Simulation summary

hexagonal Mg6AuBi2 in P-62m, neutral vacant Mg site (10-fold site), calculated in a cell of 27 atoms | r2SCAN | DOS near E_F (about ±0.4 eV): 0.337 states/eV per atom
rhombohedral Y8BiTe4Se3 in R-3m, Br at the Se position, substitution level 1/6 | PBEsol | DOS near E_F (about ±0.4 eV): 0.470 states/eV per atom
cubic PdSn2 in Fm-3m | r2SCAN+rVV10 (remark: doubtful) | DOS near E_F (about ±0.4 eV): 0.330 states/eV per atom
rhombohedral Hf3Zr5N8 in R-3m, Cl at the N position (next to 3 Hf and 3 Zr), substitution level 1/16 | N12 | DOS near E_F (about ±0.4 eV): 0.325 states/eV per atom
Nb3Ir in Pm-3n, Bi substituting for Ir, 1 in 8 | vdW-DF3-opt2 | DOS near E_F (about ±0.4 eV): 0.845 states/eV per atom
B2 PdIn, Be at the Pd position, substitution level 1/16 | r2SCAN | DOS near E_F (about ±0.4 eV): 0.311 states/eV per atom
tetragonal Co10MoWSi8 in I4/mmm | PBEsol | DOS near E_F (about ±0.4 eV): 0.679 states/eV per atom | spin polarization P close to the Fermi level: -3.11 % | maximum spin magnetic moment on a single atom: 0.503 μB | mixing energy relative to Co5WSi4 and Co5MoSi4 in the P4/mmm structure: -0.961 meV/atom
4Hb-TaS2, Sb at the S position (site 1 of 2), substitution level 1/24 | HSE03 | DOS near E_F (about ±0.4 eV): 0.449 states/eV per atom